GGA-PBE predicts that Cd6Zn4S6TeSe3 in P1 (remark: doubtful: it includes the strain energy of another functional's geometry) has an energy of mixing from Cd3Zn2S3Se2 and Cd3Zn2S3Te2 in the Cm structure of 0.549 meV/atom.